{"formula": "Sc2NiSi", "sg": "P21/m", "xc": "r²SCAN+rVV10", "volume [Å³/atom]": 17.3}
{"formula": "triclinic Zr26Hf27LiN54", "sg": "#2", "xc": "r2SCAN", "volume [Å³/atom]": 11.8}